First-principles data

At the r²SCAN level, Cs3PO4 [Pnma, No. 62] shows a Cs RMS displacement per axis at 0 K of 0.048 Å, a P RMS displacement per axis at 0 K of 0.047 Å and an O RMS displacement per axis at 0 K of 0.073 Å.
According to r²SCAN, G-La2Si2O7 [P21/c] has a La RMS displacement per axis at 0 K of 0.034 Å, a Si RMS displacement per axis at 0 K of 0.042 Å and an O RMS displacement per axis at 0 K of 0.061 Å.
At the r²SCAN+rVV10 level, MnSbSe2Br [Pnma, No. 62] shows a Mn RMS displacement per axis at 0 K of 0.053 Å, a Sb RMS displacement per axis at 0 K of 0.043 Å, a Se RMS displacement per axis at 0 K of 0.044 Å and a Br RMS displacement per axis at 0 K of 0.050 Å.
According to r²SCAN+rVV10, Cd4TeSeS2 [I-42m, No. 121] has a Cd RMS displacement per axis at 0 K of 0.048 Å, a Te RMS displacement per axis at 0 K of 0.042 Å, a Se RMS displacement per axis at 0 K of 0.046 Å and a S RMS displacement per axis at 0 K of 0.054 Å.